First-principles data

compound & symmetry & functional & EPC constant λ \\
\hline
AgPt & #187 & linear response in PBEsol & 0.21 \\